Q: What does r2SCAN+rVV10 give for Al0.75Sc0.25N (wurtzite, anion-site occupancy: C 2.08%, O 2.08%) (fully relaxed Al36Sc12CN46O supercell, one special quasi-random structure)?
A: The mean internal parameter u is 0.3939.